DFT results

* InGaZnO4 (space group P2/m), interstitial N, Ga and Zn ordered in rows, charge +1, spin 1, about Cs symmetry: HSE06 (remark: such values missed their lab check; this charge is never the stable one; not corrected for spin contamination; values under 150 MHz may be the supercell's) spin-spin contribution to the zero-field splitting D 33737 MHz, absolute value of the rhombic ZFS parameter E (spin-spin part) 81 MHz
* anatase TiO2 with 2 Bi for Ti and 1 O vacancy in 8 formula units, lowest arrangement found, stress-free, space group P-1: r2SCAN+rVV10 (remark: not checked against measurements; the anatase cell is probably only metastable) effective number of nearest neighbors around Ti 5.4, largest deviation of Ti from its ideal lattice site 0.37 angstrom, largest deviation of O from its ideal lattice site 1.24 angstrom
* wurtzite GaN, vacancy on the gallium sublattice (V_Ga), charge -3: r2SCAN (remark: such values missed their lab check, which had only other elements) initial-state Ga 2p core-level shift (CLS) in binding energy vs. pristine bulk, mean over 12 atoms 3.1 Å from the defect centre -1.41 eV
* an isolated pair of neutral Be and Zr atoms, lowest electronic state found, relative to the separate atoms: scalar-relativistic ωB97M-V (remark: not checked against measurements) potential energy of interaction with the atoms 1.4 Å apart 6.018 eV, potential energy of interaction with the atoms 1.5 Å apart 4.229 eV, potential energy of interaction with the atoms 1.6 Å apart 2.983 eV, potential energy of interaction with the atoms 1.8 Å apart 1.399 eV, potential energy of interaction with the atoms 2 Å apart 0.329 eV, potential energy of interaction with the atoms 2.2 Å apart -0.155 eV
* reaction [Ga(H2O)6]³⁺ + NH3 ⇌ [Ga(NH3)(H2O)5]³⁺ + H2O in aqueous solution: ωB97M-V/C-PCM//B3LYP-D4 with no outer waters (remark: the same calculation in ωB97M-V/SMD missed its lab check) log K for binding at 25 °C 9.1
* hexagonal TaN (space group No. 189), migration of the oxygen interstitial, on the way O takes a site of N and pushes that atom out: PBEsol on rescaled r2SCAN geometries (remark: not checked against measurements; a lower path may have been missed) 3D migration energy barrier Em without zero-point correction 4.78 eV, activation energy for three-dimensional migration including r2SCAN zero-point energy 4.73 eV
* I⁻ production by DEA to gas-phase SnHI with SnH as the neutral fragment: PBE0-D3(BJ)//ωB97X-D3(BJ) (remark: not checked against measurements) minimum energy thermochemically required for the reaction at 0 K -0.22 eV
* clean Al(111) surface, surface Al atom (bonded to 9 Al, and to Mo of the adsorbate; 0.1 Å below the adsorbate-free surface's top heavy atom) beside the adsorbed product of the step MoO2Cl2 → MoO2Cl* + Cl*, coverage 0.91 per nm²: r2SCAN ΔSCF on r2SCAN+rVV10 geometries (remark: its lab check passed, but had no case like this; not fully relaxed in its magnetic state; the product may have lower forms) Fermi-referenced Al 2p3/2 XPS binding energy calibrated to a single measured peak 72.32 eV, XPS chemical shift of Al 2p3/2 from the substrate component -0.33 eV, ΔBE_initial(Al 2p3/2) vs. substrate peak -0.41 eV, relaxation contribution to the Al 2p3/2 chemical shift with respect to the substrate peak 0.08 eV